DFT results

Calculations on ScAl<sub>4</sub>InN<sub>6</sub> (C2/m) with r2SCAN meta-GGA yield a harmonic mean of the directional hole effective masses of 0.491 m₀.
Calculations on Pb<sub>4</sub>SnS<sub>4</sub>Se (I4mm) with vdW-DF yield a harmonic mean of the directional hole effective masses of 0.215 m₀.
Calculations on a sheet of BiSbTe3 (R3m) (3 layers) with PBE+D3(BJ) yield a harmonic mean of the directional hole effective masses of 0.344 m₀.
With DFT (PBE), we obtain for Ga<sub>4</sub>Al<sub>4</sub>N<sub>2</sub>As<sub>5</sub>P (Cm) (remark: doubtful) a harmonic mean of the directional hole effective masses of 0.465 m₀.
With rev-vdW-DF2, we obtain for a freestanding sheet of Sn<sub>2</sub>SSe<sub>3</sub> (P2<sub>1</sub>/m) (1 layer) a harmonic mean of the directional hole effective masses of 0.401 m₀.
With r2SCAN+D4, we obtain for a freestanding sheet of Cu<sub>2</sub>SO<sub>4</sub> (Fddd) (2 layers) a harmonic mean of the directional hole effective masses of 2.191 m₀.
With PBE+D3(BJ), we obtain for Sb<sub>4</sub>Se<sub>3</sub>TeS<sub>2</sub> (Cm) a harmonic mean of the directional hole effective masses of 0.223 m₀ and an alloy formation enthalpy from the P-1 parent compounds Sb<sub>4</sub>Se<sub>3</sub>Te<sub>3</sub> and Sb<sub>4</sub>Se<sub>3</sub>S<sub>3</sub> of -13.88 meV per atom.
Calculations on Y<sub>2</sub>Sc<sub>2</sub>InN<sub>5</sub> (C2/m) with DFT (PBE) yield a harmonic mean of the directional hole effective masses of 0.523 m₀, a Hill shear modulus of 109.1 GPa and a Young's modulus (Voigt–Reuss–Hill average) of 268.9 GPa.